First-principles data

oxygen vacancy (V_O) close to the interface between amorphous HfO$_2$ and amorphous SiO$_2$, d = 3.1 Å from interface 1 into a-SiO$_2$, local coordination 2 × Si
functional: HISS
remark: one site in one model; a metastable level in HSE06; the same calculation in HSE06 missed its lab check
E$_t$ − E$_v$ (+2/+1), a-HfO$_2$: 3.92 eV
E$_t$ − E$_v$ (+1/0), a-HfO$_2$: 2.84 eV